[r²SCAN+rVV10] cesium cadmium nitrite (CsCd(NO2)3) (R3, no. 146): computed bandgap = 2.8 eV